Simulation summary

The reaction O-[C3H9Si]* + Hf(NMe2)4 → O-Hf(NMe2)3* + [C3H9Si]NMe2 (Hf(NMe2)4 = tetrakis(dimethylamido)hafnium) at a full inhibitor layer of methoxytrimethylsilane (bound by SiMe3(OMe) + H* → SiC3H9* + CH4O; 2.5 per nm²) on OH-terminated amorphous HfO2 (6.7 OH nm⁻²) (supercell area 1.19 nm², p_gas = 10 Pa) was studied in transition-state theory on HSE06-D3(BJ)//r²SCAN+rVV10 (remark: not checked against measurements; an unconfirmed saddle; one patch of a glass that a learned potential made; other bonds change too; with estimated vibrations), where its log10 of the net rate per site in s⁻¹ at 150 °C, ignoring competing reactions equals -20.8, its log10 of the net rate per site in s⁻¹ at 250 °C, ignoring competing reactions equals -18.4 and its log10 of the net rate per site in s⁻¹ at 350 °C, ignoring competing reactions equals -16.7.
Within transition-state theory on r²SCAN+rVV10, the reaction RuO4 → RuO4* (in which the surface's Si-N bond parts) at a full inhibitor layer of pivalic acid (bound by tBuCOOH + NH2* → C5H9O2* + NH3; 3.4 per nm²), less one molecule per cell, on amorphous Si3N4 with 4.3 NH2 and 4.3 NH per nm² (1.16 nm² cell, gas at 10 Pa) (remark: not checked against measurements; from a constrained structure, not a true saddle; its edge-sharing tetrahedra may be unusually reactive; one patch of a glass that a learned potential made; the final products' energy is unknown; the slab has a lower form; with estimated vibrations) is found to have a log10 of the net rate per site in s⁻¹ at 150 °C, ignoring competing reactions of -69.5, a log10 of the net rate per site in s⁻¹ at 250 °C, ignoring competing reactions of -56.1 and a log10 of the net rate per site in s⁻¹ at 350 °C, ignoring competing reactions of -46.9.